DFT results

| Compound | System | Theory | Remark | avg. out-of-plane polar cation–anion offset (bulk) [Å] |
|---|---|---|---|---|
| short-circuited capacitor of tetragonal P4mm KNbO3(001) with Rh-terminated RhAl(001) electrodes | thickness 17 cation planes, terminated by KO, RhAl in the CsCl structure strained to match the ferroelectric, abrupt junctions, single-domain state | r2SCAN+rVV10 | not checked against measurements | 0.14 |
| a shorted capacitor of tetragonal (P4mm) PbTiO3 (001) between V(001) electrodes | 16 cation planes thick, ending in TiO2 below and PbO above, bcc V strained to fit the film, abrupt single-domain model, polarized away from the top interface | r2SCAN+rVV10 | not checked against measurements | 0.41 |
| short-circuited capacitor of tetragonal P4mm BaTiO3(001) with Rh-terminated RhAl(001) electrodes | thickness 17 cation planes, terminated by TiO2, RhAl in the CsCl structure strained to match the ferroelectric, abrupt junctions, single-domain state | r2SCAN+rVV10 | not checked against measurements | 0.14 |
| wurtzite Al0.67Sc0.33N(0001) film sandwiched between two Pt(001) electrodes under short-circuit boundary conditions | MFM stack with abrupt interfaces, single-domain FE of 8 cation layers, lower-fraction cation in ordered zigzag chains, FCC platinum strained to the FE lattice | r2SCAN+rVV10 | not checked against measurements | 0.50 |
| polar Pca2_1 HfO2(001) slab between the Mo faces of two MoN(0001) electrodes shorted together | monodomain ferroelectric 8 cation layers thick, NiAs-phase MoN strained to be commensurate with it, sharp interfaces, zero of polarization at cubic fluorite | r2SCAN+rVV10 | not checked against measurements | 0.29 |
| a shorted capacitor of polar (Pca21) Hf0.5Zr0.5O2 (001) between VN(110) electrodes | 8 cation planes thick, ordered alloy, rock-salt VN strained to fit the film, single domain, polarization counted from cubic fluorite | r2SCAN+rVV10 | not checked against measurements | 0.29 |
| a shorted capacitor of tetragonal (P4mm) BaTiO3 (001) between TiC(001) electrodes | 17 cation planes thick, ending in TiO2, rock-salt TiC strained to fit the film, abrupt single-domain model | r2SCAN+rVV10 | not checked against measurements | 0.14 |
| ferroelectric Pca2_1 HfO2(001) film sandwiched between Cu(111) electrodes under short-circuit conditions | 8 cation layers thick, fcc Cu strained to match the film, abrupt interfaces, single domain, polarization referenced to cubic fluorite | r2SCAN+rVV10 | not checked against measurements | 0.29 |
| short-circuited MIM structure (insulator: wurtzite Al0.67Sc0.33N(0001), electrodes: TiN(001)) | 8-cation-layer film, minority cations ordered in zigzag chains, NaCl-type TiN electrodes strained to the film's lattice, monodomain, sharp interfaces | r2SCAN+rVV10 | not checked against measurements | 0.50 |
| shorted MIM structure with TiN(001) plates and a (001)-oriented P4mm BaTiO3 insulator | 17 cation planes thick, ending in TiO2, rock-salt TiN strained to fit the film, abrupt single-domain model | r2SCAN+rVV10 | not checked against measurements | 0.14 |
| shorted MIM capacitor with a wurtzite Al0.67Sc0.33N(0001) layer and SrMoO3(001) electrodes (MoO2 termination) | 8 cation planes thick, ordered alloy with zigzag chains of the rarer cation, cubic perovskite SrMoO3 strained to fit the film, single domain, polarity named as it started | r2SCAN+rVV10 | not checked against measurements | 0.50 |
| a shorted capacitor of polar (Pca21) Hf0.5Zr0.5O2 (001) between Mo(001) electrodes | 8 cation planes thick, ordered alloy, bcc Mo strained to fit the film, abrupt single-domain model, polarization counted from cubic fluorite | r2SCAN+rVV10 | not checked against measurements | 0.29 |
| MFM capacitor at 0 V (ferroelectric: Pca21 Hf0.5Zr0.5O2 (111), both electrodes: Cr (111)) | tFE = 6 cation layers, cation-ordered, Cr (bcc) strained to the FE, abrupt interfaces, single domain, P referenced to Fm-3m fluorite | r2SCAN+rVV10 | not checked against measurements | 0.17 |
| FE HfO2(111) (Pca2_1) between N-terminated VN(111) plates with no voltage across them | thickness: 6 cation planes, electrodes: VN (B1) strained to the film, model: abrupt single-domain, P reference: cubic fluorite | r2SCAN+rVV10 | not checked against measurements | 0.17 |
| short-circuited HfN(111)/wz-GaN(0001)/HfN(111) heterostructure with each electrode terminated by its Hf plane | single-domain film of 8 cation layers, rocksalt HfN strained to the film lattice | r2SCAN+rVV10 | not checked against measurements | 0.64 |
| wurtzite ZnO(0001) film sandwiched between two Au(111) electrodes under short-circuit boundary conditions | monodomain ferroelectric 8 cation layers thick, fcc Au constrained to its in-plane lattice, abrupt interfaces | r2SCAN+rVV10 | not checked against measurements | 0.63 |
| short-circuited TiC(111)/wz-Al0.67Sc0.33N(0001)/TiC(111) heterostructure with each electrode terminated by its C plane | film thickness 8 cation layers, ordered zigzag chains of the minor cation, B1-TiC constrained to the film's in-plane lattice, one domain | r2SCAN+rVV10 | not checked against measurements | 0.50 |
| shorted capacitor of wurtzite Al0.67Sc0.33N (0001) on Ti-ended TiN(111) and under Ru(0001) | 8 cation planes thick, ordered alloy with zigzag chains of the rarer cation, rock-salt TiN and hcp Ru strained to fit the film, abrupt single-domain model, polarized away from the top interface | r2SCAN+rVV10 | not checked against measurements | 0.50 |
| short-circuited TaN(111)/wz-GaN(0001)/TaN(111) heterostructure with each electrode terminated by its N plane | film: 8 cation layers, single domain, electrodes: cubic (B1) TaN strained to film, interfaces: abrupt | r2SCAN+rVV10 | not checked against measurements | 0.64 |
| ferroelectric Pca2_1 Hf0.5Zr0.5O2(001) film sandwiched between W(111) electrodes under short-circuit conditions | tFE = 8 cation layers, cation-ordered, W (bcc) strained to the FE, abrupt interfaces, single domain, P referenced to Fm-3m fluorite | r2SCAN+rVV10 | not checked against measurements | 0.29 |
| a shorted capacitor of wurtzite Zn0.67Mg0.33O (0001) between Nb-ended NbN(111) electrodes | 8 cation planes thick, ordered alloy with zigzag chains of the rarer cation, rock-salt NbN strained to fit the film, single domain | r2SCAN+rVV10 | not checked against measurements | 0.61 |
| a shorted capacitor of wurtzite Ga0.67Sc0.33N (0001) between N-ended TaN(111) electrodes | 8 cation planes thick, ordered alloy with zigzag chains of the rarer cation, rock-salt TaN strained to fit the film, abrupt single-domain model | r2SCAN+rVV10 | not checked against measurements | 0.58 |
| polar Pca2_1 HfO2(001) slab between the N faces of two WN(0001) electrodes shorted together | monodomain ferroelectric 8 cation layers thick, NiAs-phase WN strained to be commensurate with it, sharp interfaces, zero of polarization at cubic fluorite | r2SCAN+rVV10 | not checked against measurements | 0.29 |
| a shorted capacitor of polar (Pca21) HfO2 (001) between W(110) electrodes | 6 cation planes thick, bcc W strained to fit the film, abrupt single-domain model, polarization counted from cubic fluorite | r2SCAN+rVV10 | not checked against measurements | 0.29 |